DFT results

Formula  Space group  System  Method  Remark  Result
gas-phase dissociation GeH2(NMe2)⁺ → GeH2 + NMe2⁺ (rearranged)  -  -  ωB97M-V//ωB97X-D3(BJ)  not checked against measurements  D(0 K) 1.31 eV
the reaction MoCp(CO)2(NO)* → MoCp(CO)2* + NO* on Mo(110) precovered with 4.6 NH per nm²  -  1.75 nm² cell  rev-vdW-DF2  this method missed its lab check on clean surfaces' barriers; the saddle has no imaginary mode on a rigid slab; a lower path, on which other bonds change too, may exist  transition-state energy relative to the gas-phase reactant -4.61 eV; transition-state destabilization relative to the clean surface, both energies referenced to the gas (positive = less stable) 1.01 eV
a shorted capacitor of tetragonal (P4mm) PbTiO3 (001) between Rh(001) electrodes  -  16 cation planes thick, ending in TiO2 below and PbO above, fcc Rh strained to fit the film, abrupt single-domain model, at the bottom electrode  spin-polarized r2SCAN+rVV10 on geometries relaxed without spin  the same calculation in r2SCAN+rVV10 missed its lab check; carriers spilled into the film in r2SCAN+rVV10, so barriers and fields reflect a pinned band edge, not the interface; includes any change in the interface's bonding  change in the interfacial barrier E_C − E_F on ferroelectric switching (P away from minus toward the electrode) 1.31 eV
GaN(10-10) surface passivated with one fluorine atom on every top-layer gallium and one hydrogen atom on every top-layer nitrogen  -  etch step *GaF + HF(g) → *GaF-F + H (on 1 N) (HF splitting its H-F bond), 0.99 nm² cell  r2SCAN+rVV10  -  interatomic distance between the newly bonded Ga and F atoms in the product 1.78 Å
4H-SiC  -  S-on-C substitution complexed with a vanadium-on-Si substitution, 4H polytype, charge 0, spin 3/2, on the quasi-cubic site of C and the quasi-cubic site of Si, about Cs symmetry, nucleus: C with 3 Si at 1.81 to 1.83 Å and 1 V at 2.04 Å, 2.04 Å from the atom with the most spin, mean of 2 alike  HSE06  -  A_iso(¹³C) -9.46 MHz; dipolar ¹³C hyperfine coupling constant T (A∥ = a_iso + 2T) -0.76 MHz; local spin population from Voronoi analysis 0.042 electrons; l = 0 projected spin population in the atom's PAW sphere -0.004 electrons; p-orbital spin population in the atom's PAW sphere -0.007 electrons
Langmuir–Hinshelwood step Al(CH3CH(CH2)CH3)2* + NiCl2* → Al(CH3CH(CH2)CH3)2Cl* + NiCl* on the Al-terminated NiAl(100) slab  -  -  r2SCAN+rVV10//rev-vdW-DF2  the same calculation in rev-vdW-DF2 missed its lab check  E_act vs. separately adsorbed reactants 0.68 eV
diffusion of the pair of substitutional Cu and a vacancy on Ti sites along the Σ13 (510)[001] symmetric tilt grain boundary in rock-salt TiN  -  -  r2SCAN  not checked against measurements  segregation energy relative to the same defect in bulk TiN (negative = favourable) -1.42 eV
vacuum-separated Hf0.5Zr0.5O2 (011) slab containing 8 cation planes and constructed from the non-centrosymmetric orthorhombic structure (space group Pca2_1)  -  polar axis c, Hf and Zr in alternate planes, 1×2 cell, with 3 × (OH⁻ added on the positive face and H⁺ added on the negative face) per 75 Å² cell  LDA on r2SCAN+rVV10 geometries  not checked against measurements; includes the effect of the field from its faces' net charge; the bare film is only metastable; it may have no barrier to the lower form; only metastable  H2O adsorption energy per pair of charges placed on the faces, relative to the clean slab (negative if exothermic) -2.714 eV
N(CH3)2(ads) → CH3NCH2(ads) + H(ads) on Al-terminated D023-ZrAl3(110)  -  -  harmonic transition-state theory on r2SCAN+rVV10//rev-vdW-DF2  the same calculation in rev-vdW-DF2 missed its lab check on barriers  log10 of the forward rate constant in s⁻¹ at 200 °C -3.0; log10 of the forward rate constant in s⁻¹ at 300 °C -0.1; log10 of the forward rate constant in s⁻¹ at 400 °C 1.9; common logarithm of the rate constant of the back reaction in s⁻¹ per site, at 300 °C and unit coverages 8.2
TiN/Al0.67Sc0.33N/TiN stack in short circuit ((0001)-oriented wurtzite film, Ti-terminated (111) electrodes)  -  8 cation planes thick, ordered alloy with zigzag chains of the rarer cation, rock-salt TiN strained to fit the film, abrupt single-domain model, with 1/3 H added for each outermost cation at its top interface, polarized toward the top interface  HSE06 band edges on the r2SCAN+rVV10 line-up  this method missed its lab check; the electrode is strained by up to 5.6%  Φ_n (P pointing away from the interface) 1.05 eV; electron injection barrier at the electrode to which the polarization points 1.80 eV; hole SBH at the interface on the tail side of the polarization vector 3.24 eV; hole Schottky barrier height with polarization pointing toward the interface 2.48 eV
rutile GeO2  P42/mnm  Cu_Ge, charge -2, spin 1/2, about C2h symmetry, nucleus: Cu with 6 O at 1.95 to 2.05 Å, part of the defect and with the most spin  PBEsol on HSE06 geometries  transition-metal guests' couplings missed their lab check; the orbital term is left out, and may be large  ⁶³Cu anisotropic hyperfine constant b (A∥ = a + 2b) 170 MHz
bare Pd(111) surface  -  surface Pd atom (bonded to 9 Pd, and to C of the adsorbate; 0.2 Å above the adsorbate-free surface's top heavy atom; one of 2 alike) beside reacted GaEt3 (split into C2H5Ga (on Pd) and 2 × C2H5 (on Pd)), coverage 0.95 per nm²  r2SCAN ΔSCF on r2SCAN+rVV10 geometries  its lab check passed, but had no case like this; other products may be lower  Pd 3d5/2 binding energy (referenced to the Fermi level, calibrated to one measured line) 335.93 eV; XPS chemical shift of Pd 3d5/2 from the substrate component 0.85 eV; Pd 3d5/2 BE shift from the substrate line (initial-state part only) 0.31 eV; core-hole screening contribution to the Pd 3d5/2 BE shift relative to the substrate signal 0.54 eV
gas-phase protolysis MoCp2Cl2 + HI → MoCpCl2I + CpH  -  -  PBE0-D3(BJ)//ωB97X-D3(BJ)  the same calculation in ωB97M-V missed its lab check on transition metals' reaction enthalpies  enthalpy of reaction at 298 K 24.5 kJ/mol
monoclinic ZrO2(-111) hydroxylated to 4.5 bridged OH groups/nm²  -  F atom (bonded to B) of intact adsorbed BF3, coverage 0.75 per nm²  HSE06 ΔSCF on r2SCAN+rVV10 geometries  not checked against measurements; a bond of the surface opens  F 1s BE shift (reference: F attached to B in BF3 vapor) -3.52 eV
amorphous 3:2:1 indium-gallium-zinc oxide  -  O atom (bonded to 2 In and 2 Ga; 3.62 Å from the defect) at an O vacancy (charge +2; the missing O was bonded to 3 In and 1 Zn; nearest metals In at 2.3 Å, In at 2.3 Å, Zn at 2.5 Å, In at 2.5 Å and Ga at 3.4 Å)  r2SCAN  such values missed their lab check; a learned potential made the glass; includes a lasting rearrangement of the glass  oxygen-17 quadrupolar coupling C_Q -1.57 MHz; quadrupolar asymmetry parameter η_Q 0.41
clean α-Al2O3(0001) surface  -  surface O atom (bonded to 3 Al, and to C of the adsorbate; 0.1 Å below the adsorbate-free surface's top heavy atom) beside intact adsorbed CH2, coverage 0.73 per nm²  r2SCAN+rVV10  -  O-Al bond length (min) 1.84 Å; longest O-Al bond distance 1.96 Å; O–C(ads) bond length 1.55 Å
AlSc  Pm-3m  freestanding nanowire (growth direction [111], diameter 1.26 nm), 38 atoms per repeat, as Al19Sc19, 300 K, current along the wire  RPBE on rescaled r2SCAN geometries  not checked against measurements; partly reconstructed from the ideal cut; functionals differ widely on its moments  ballistic conductance at -0.2 eV relative to the Fermi level 3.54 G₀; ballistic conductance at -0.1 eV relative to the Fermi level 4.42 G₀; ballistic conductance at +0.1 eV relative to the Fermi level 3.50 G₀; ballistic conductance at +0.2 eV relative to the Fermi level 3.00 G₀
single Os atom adsorbed on monolayer 1T-PtSe2  -  -  r2SCAN+rVV10  this method missed its lab check on metal adatoms; the adatom is metastable, as it's lower once it enters or rearranges the surface; functionals disagree on its spin  adsorption energy relative to the free atom (negative = bound) -3.363 eV
W2C  P-31m  Zn_C, the lowest of the inequivalent sites  optB86b-vdW on r2SCAN geometries  not checked against measurements  Zn impurity formation energy, referenced to bulk Zn and diamond 4.18 eV
otherwise H-covered Si(110)  -  reaction SiH3Cl(g) → SiH3* + Cl* (dissociative adsorption) at two top atoms that face each other across a trough (bare Si and bare Si), 1.25 nm² cell  r2SCAN+rVV10  -  change in activation energy on including ZPE, with the adsorbed state as the initial state -0.03 eV; zero-point vibrational energy (ZPVE) correction to the TS energy, relative to the separated reactants -0.02 eV; zero-point energy correction to the adsorption energy before reaction 0.01 eV; zero-point correction to ΔE_rxn, from the separated reactants to the product 0.04 eV
amorphous 2:1:3 indium-gallium-zinc oxide  -  Zn atom (with a share of the trapped electrons; neighbours O at 1.94, 1.97 and 2.35 Å; nearest metal Ga at 2.39 Å; 3.24 Å from the defect) at an O vacancy holding one H (charge -1; as H on metal; the missing O was bonded to 1 In and 3 Zn; nearest metals Zn at 2.0 Å, Zn at 2.2 Å, In at 2.2 Å, Zn at 2.4 Å and Zn at 3.2 Å)  HSE06 on r2SCAN geometries  such values missed their lab check; a learned potential made the glass; it may ionize in a larger cell; metals trap two of the electrons, and in HSE06 such forms are almost never as stable as charge +1  ⁶⁷Zn quadrupole coupling constant (C_Q) 29.1 MHz; quadrupolar asymmetry parameter η_Q 0.64
ordered Ga0.75Al0.25P  P-43m  Na_Ga, an ordered alloy  DD-RSH-CAM  a further charge may be stable  lowest stable defect charge state -2 e
SiO2/4H-SiC(11-20) interface with one nearby C atom replaced by B  -  2.2 Å into the 4H-SiC from interface 1  HSE06  one site in one model; a metastable level; includes a wider rearrangement of the stack; this method missed its lab check  (+1/0) charge transition level above the VBM of 4H-SiC 1.24 eV; (0/-1) charge transition level above the VBM of 4H-SiC 1.00 eV
reaction Ru(Me-amd)2(CO)2* → Ru(Me-amd)(CO)2* + Me-amd* on Ru(0001) precovered with 7.5 O per nm²  -  1.59 nm² cell, Me-amd: N,N'-dimethylacetamidinate  rev-vdW-DF2  the barrier may be far too high, as the path may not begin at the reactant's lowest pose  r(Ru···N) of the scissile bond in the transition structure 2.26 Å; magnitude of the imaginary vibrational wavenumber at the saddle point, slab kept rigid 103 cm⁻¹; total net Bader charge of the adsorbed species in the TS geometry -0.67 e; zero-point energy correction to the forward activation energy -0.11 eV
amorphous 1:3:2 indium-gallium-zinc oxide  -  Zn atom (bonded to 4 O; 3.36 Å from the defect) at interstitial H (charge -1; as H on metal; nearest metals Ga at 1.8 Å, In at 1.9 Å, Ga at 3.1 Å, Ga at 3.3 Å and Ga at 3.3 Å)  LAK on r2SCAN geometries  such values missed their lab check; a learned potential made the glass; usually not the lowest form at this charge; includes a lasting rearrangement of the glass  ⁶⁷Zn quadrupole coupling constant (C_Q) 33.2 MHz
amorphous In-Zn oxide (In:Zn = 1:1)  -  Zn atom (bonded to 4 O; 2.78 Å from the defect) at interstitial H (charge -1; as a hydroxyl; nearest metals Zn at 2.5 Å, In at 2.6 Å, In at 2.8 Å, Zn at 2.8 Å and In at 3.5 Å)  r2SCAN  such values missed their lab check; a learned potential made the glass; it may ionize in a larger cell; metals trap two of the electrons, and in HSE06 such forms are almost never as stable as charge +1; includes a lasting rearrangement of the glass  ⁶⁷Zn quadrupole coupling constant (C_Q) -22.4 MHz; quadrupolar asymmetry parameter η_Q 0.50
ZnGaInO4  P2/m  W_Ga, Ga and Zn ordered in rows, charge +1, spin 1, about Cs symmetry  DD-PBE0 on HSE06 geometries  -  total gallium spin population 0.03 electrons; total indium spin population 0.02 electrons; total oxygen spin population 0.46 electrons; total tungsten spin population 1.48 electrons; total zinc spin population 0.02 electrons
Zn4SeS3  P-43m  As on S's site, an ordered alloy  r2SCAN with HSE06 band edges  this method missed its lab check  max. stable charge state q 1 e; lowest stable defect charge state -1 e
α-cristobalite SiO2(101) with 4.9 F per nm²  -  ligand transfer F* + GaCl3 → Cl* + GaFCl2, which hands Cl to a top Si atom (originally bonded to 3 O and 1 F), 1.63 nm² cell  transition-state theory on ωB97M-V//r2SCAN+rVV10  r2SCAN+rVV10 missed its lab check on barriers; a higher saddle may lie on the way; the products lie above the transition state  log10 of the rate per vacant site in s⁻¹ for barrier crossing from the gas phase, 1 Torr and 150 °C -8.7; log10 of the rate per vacant site in s⁻¹ for barrier crossing from the gas phase, 1 Torr and 250 °C -6.9; log10 of the rate per vacant site in s⁻¹ for barrier crossing from the gas phase, 1 Torr and 350 °C -5.6; log10 of the first-order rate constant in s⁻¹ for reaction of the adsorbed reactant at 150 °C -2.9; log10 of the first-order rate constant in s⁻¹ for reaction of the adsorbed reactant at 250 °C -0.1; log10 of the first-order rate constant in s⁻¹ for reaction of the adsorbed reactant at 350 °C 1.9
SiH2Cl2* dissociation to SiHCl2* and H* on the Ni/Si-terminated NiSi(111) surface at a preadsorbed Cl coverage of 6.9 nm⁻²  -  1.16 nm² cell  harmonic transition-state theory on optB88-vdW//rev-vdW-DF2  the same calculation in rev-vdW-DF2 missed its lab check on clean surfaces' barriers  log10 of the forward rate constant in s⁻¹ at 200 °C 3.2; log10 of the forward rate constant in s⁻¹ at 300 °C 4.7; log10 of the forward rate constant in s⁻¹ at 400 °C 5.8; log10 of the reactive uptake coefficient at 300 °C, excluding site blocking by the layer -7.1
Cu2O  Pn-3m  Zn on Cu's site next to Zn on Cu's site, in its lowest form at each charge  HSEsol  not checked against measurements  lowest principal value of the force dipole tensor at defect charge q = 0 (positive when it dilates the crystal) 2.5 eV; median of the three elastic dipole tensor eigenvalues for the defect with charge 0 (positive when the crystal tends to expand) 2.7 eV; largest principal value of the elastic dipole tensor in charge state 0 (positive for lattice expansion) 5.5 eV
c-BN  -  (Mg_B–v_N) defect complex, charge -1, spin 1/2, about Cs symmetry  r2SCAN on HSE06 geometries  -  total boron spin population 0.79 electrons; total magnesium spin population 0.08 electrons; total nitrogen spin population 0.13 electrons